With Boltzmann equation in PET-MAD, on a structure that the potential relaxed and DFT didn't, with Cs's mass set to 39.1, we obtain for CsZn2GaSiAs2S2 (space group P3m1) (temperature: 300, mass of: Cs, mass: 39.1) an average lattice thermal conductivity at 300 K from the Boltzmann transport equation (machine-learned potential, mass of one element changed) of 7.26 W/m-K, a largest eigenvalue of the κl tensor at 300 K (Peierls–Boltzmann equation, machine-learned force field, mass of one species rescaled) of 9.03 W/m-K, a smallest eigenvalue of κ_lat (MLIP, phonon BTE, T = 300 K, one element's mass altered) of 3.72 W/m-K, a lattice thermal conductivity anisotropy ratio κ_max/κ_min at 300 K (BTE, machine-learned potential, one element's mass changed) of 2.43, an average isotopically pure lattice thermal conductivity at 300 K (BTE, machine-learning potential, atomic mass of one element changed) of 7.47 W/m-K and an average phonon linewidth-to-frequency ratio at 300 K from the Boltzmann transport equation using a machine-learned potential with the mass of one element altered of 1.25 %. Calculations on BeBON (space group P-6m2) with r2SCAN+rVV10 yield a mass density of 2.37 g/cm^3, an energy relative to the most stable decomposition products of 125 meV atom⁻¹ and a cohesion energy of 6.53 eV per atom. With optB86b-vdW, we obtain for TiCu2 (space group P6/mmm) an average volume per atom of 13.1 Å^3/atom. Calculations on delafossite copper scandium oxide (space group R-3m) with r2SCAN+rVV10 yield a G of 48 GPa and a Young's modulus of 131 GPa. Calculations on In3Ge(PF6)3ClF (space group P1) (gap: G0W0) with the Bethe-Salpeter equation (on r2SCAN's bands, from G0W0's gap) yield a computed optical gap (first bright exciton, based on the G₀W₀ band gap) of 5.94 eV. Calculations on the (213) surface of V2Mo (space group I4/mmm) with r2SCAN yield a specific surface energy of 3.02 J m⁻². With r2SCAN, we obtain for YThB5 (space group P2_1/c) a magnetization M of 0.00 μ_B/atom. Experiment gives GaP (F-43m) a band gap of 2.26 eV (approximate). Calculations on GaP (gallium phosphide) with HSE06+D3 yield a computed VBM–CBM gap of 2.22 eV.